Calculated properties

r2SCAN predicts that antifluorite Be2B in Fm-3m has a permittivity at 633 nm (ε1) of -21 and a permittivity at 633 nm (ε2) of 2.1.

r2SCAN predicts that LaIrP2 in No. 166 has a permittivity at 633 nm (ε1) of 9.5 and a permittivity at 633 nm (ε2) of 19.

r2SCAN gives HgPu2O2 in No. 139 a permittivity at 633 nm (ε1) of -3.1 and a permittivity at 633 nm (ε2) of 7.1.

r2SCAN gives Y3MgZn8 in No. 160 a permittivity at 633 nm (ε1) of -15 and a permittivity at 633 nm (ε2) of 22.

r2SCAN gives Y3ZrN4 in No. 65 a permittivity at 633 nm (ε1) of 1.6 and a permittivity at 633 nm (ε2) of 0.48.

r2SCAN predicts that ZrTi3As2P2 in No. 156 has a permittivity at 633 nm (ε1) of 0.84 and a permittivity at 633 nm (ε2) of 21.

r2SCAN predicts that BaCu2GaSn in No. 129 has a permittivity at 633 nm (ε1) of -10 and a permittivity at 633 nm (ε2) of 16.

r2SCAN predicts that MgZrIrPd in F-43m has a permittivity at 633 nm (ε1) of -2.6 and a permittivity at 633 nm (ε2) of 9.5.

r2SCAN+rVV10 gives BiAs3 in No. 166 a permittivity at 633 nm (ε1) of 6.7 and a permittivity at 633 nm (ε2) of 22.

r2SCAN gives YScPdZn in No. 216 a permittivity at 633 nm (ε1) of -4.7 and a permittivity at 633 nm (ε2) of 7.7.

r2SCAN predicts that CaLaIrGe2 in No. 12 has a permittivity at 633 nm (ε1) of 4.8 and a permittivity at 633 nm (ε2) of 15.

r2SCAN gives NiPd2Cu in No. 225 a permittivity at 633 nm (ε1) of -14 and a permittivity at 633 nm (ε2) of 21.

r2SCAN gives Ta5Ga2Sn in No. 69 a permittivity at 633 nm (ε1) of 5.8 and a permittivity at 633 nm (ε2) of 22.

r2SCAN gives Hf4RuCu in No. 123 a permittivity at 633 nm (ε1) of 0.73 and a permittivity at 633 nm (ε2) of 20.

r2SCAN predicts that BaAu6Ge3 in No. 146 has a permittivity at 633 nm (ε1) of -2.1 and a permittivity at 633 nm (ε2) of 25.

r2SCAN predicts that NbFe6Ge6 in No. 191 has a permittivity at 633 nm (ε1) of 9.8 and a permittivity at 633 nm (ε2) of 29.